Simulation summary

- tetragonal AuMoV2 (space group P4/mmm): r2SCAN+SOC cell volume per atom 14.8 Å³ per atom